formula, symmetry, case, method, remark, result
Al, Fm-3m, substitutional Ru on the Al site at the (111) intrinsic stacking fault, r²SCAN (VASP), -, "defect relaxation volume away from the fault, in the bulk-like region -7.3 Å³"
ordered Hf0.5Zr0.5O2, P2_1, "La substitutional on Zr (La(Zr)), alloy with an ordered atomic arrangement", r²SCAN with HSE06 band edges + a polaron self-interaction correction, such peaks were too low in GaN; this method missed its lab check on levels, emission maximum assuming radiative electron capture by a center of charge 0 3.66 eV
reaction Al(N(CH3)2)(acac)* → Al(N(CH3)2)* + acac* on Al-terminated RuAl(100), -, acac: acetylacetonate, rev-vdW-DF2, this method missed its lab check, forward activation barrier from the adsorbed reactant 1.71 eV
the gas-phase dissociative ionization e⁻ + HNiPr2 → CH3CHNHCH(CH3)2⁺ + CH3 + 2 e⁻, -, parent molecule: diisopropylamine, r²SCAN-D4//ωB97X-D3(BJ), -, thermochemical reaction threshold ΔE(0 K) 8.26 eV